- β-Si3N4 (P63/m), Ge-for-Si substitution, 1 in every 12 substituted: GGA-PBEsol substitution energy E_sub 2.53 eV
- Nb4VC2N3 (P-6m2), Mn-for-vanadium substitution, 1 in every 4 substituted: TPSS (remark: doubtful: it includes the strain energy of another functional's geometry) substitution energy E_sub 0.58 eV
- barium gallium hydride BaGa2H2 (P-3m1), Al-for-Ga substitution, 1 in every 12 substituted: r²SCAN substitution energy E_sub 0.26 eV
- platinum nickel silicide PtNiSi2 (Pmc21), Pd-for-Ni substitution, 1 in every 8 substituted: MACE-MPA-0 (machine-learned potential) substitution energy E_sub -0.05 eV
- hafnium zirconium titanium oxide HfZrTi2O8 (Imm2), Nb-for-Ti substitution (site 1 of 2), 1 in every 6 substituted: PET-OMat-S (machine-learned potential) substitution energy E_sub 1.24 eV
- Mg4P2Se (P4/mmm), Sb-for-Se substitution, 1 in every 4 substituted: DFT-LDA substitution energy E_sub 2.92 eV
- rhenium ruthenium boride ReRuB4 (P-6m2), Cu-for-Ru substitution, 1 in every 4 substituted: PET-OMat-S (machine-learned potential) substitution energy E_sub 2.48 eV
- gallium aluminum phosphide GaAlP2 (R3m), Sn-for-P substitution (next to 3 Al and 1 Ga), +4.5% equibiaxial strain in (0001) ∥ cubic {111}, replacing 1 in every 14: SevenNet-l3i5 (machine-learned potential) substitution energy E_sub 1.58 eV
- Pb3Si5 (Pmm2), B substituting for Si (site 2 of 5), 1 in 20: r²SCAN substitution energy E_sub 0.29 eV
- Cd2SeTe (P3m1), As-for-Te substitution, 1 in every 9 substituted: DFT-LDA substitution energy E_sub 1.24 eV
- hafnium tin sulfide HfSn3S8 (R-3m), In-for-Sn substitution, 1 in every 6 substituted: MACE-MPA-0 (machine-learned potential) substitution energy E_sub 0.46 eV
- SiC (I-4m2), Al-for-Si substitution, (001)-oriented, in-plane biaxial strain of +0.5%, 1 of 16 sites doped: optB88-vdW (remark: doubtful: it includes the strain energy of another functional's geometry) substitution energy E_sub 1.37 eV
- β-MoSi2, Bi-for-Si substitution, 1 in every 18 substituted: r²SCAN substitution energy E_sub 4.75 eV
- tantalum niobium carbide TaNb2C3 (Immm), Pb-for-Ta substitution, +2% equibiaxial strain in (001) ∥ cubic {110}, replacing 1 in every 5: r²SCAN substitution energy E_sub 7.58 eV
- GaB2AsSb2 (P3m1), Zn substituting for B (next to 3 As and 1 Sb), 1 in 8: r²SCAN substitution energy E_sub -2.03 eV
- zirconium tungsten nitride ZrWN2 (P3), Hf-for-Zr substitution (3-fold site), 1 in every 9 substituted: GGA-PBE (remark: doubtful: it includes the strain energy of another functional's geometry) substitution energy E_sub 0.13 eV